DFT results

compound; case; method; remark; thermodynamically stable charge state with EF at the 4H-SiC valence band maximum [e]; stable charge state at the CBM of 4H-SiC [e]
an O vacancy near the interface of nitrided SiO2 on the polar faces of 4H-SiC; 5.4 Å into the amorphous SiO2 from interface 2, the C face, (000-1), of 4H-SiC against nitrided SiO2, at a site bonded to 2 Si; TASK; "one site in one model; shallow levels aren't counted; a lower state of another sort isn't counted"; 2; 0.00